DFT results

calcium platinum silicide (Ca$_3$PtSi$_3$) (C2/m) / r²SCAN / absorptive part of the interband relative permittivity at 0.5 eV 26 / absorptive part of the interband relative permittivity at 0.75 eV 18 / absorptive part of the interband relative permittivity at 1 eV 14 / absorptive part of the interband relative permittivity at 1.25 eV 11 / absorptive part of the interband relative permittivity at 1.5 eV 12 / absorptive part of the interband relative permittivity at 2 eV 12
CrP5O15 (Pc) / HSE / largest magnitude of the magnetisation integrated over one Cr-centred atomic sphere 2.44 μB / largest magnitude of the magnetisation integrated over one O-centred atomic sphere 0.44 μB
TiCrMn (Imma) / r²SCAN / Ti 3d electron count per atom (filled states) 2.9 / band center ε_3d − E$_F$ of occupied Ti states -1.67 eV / Cr 3d electron count per atom (filled states) 5.3 / band center ε_3d − E$_F$ of occupied Cr states -2.06 eV / Mn 3d electron count per atom (filled states) 5.8 / band center ε_3d − E$_F$ of occupied Mn states -2.35 eV
intermetallic Co$_8$In (I4/mmm) / r²SCAN / N(E$_F$) 0.59 per eV per atom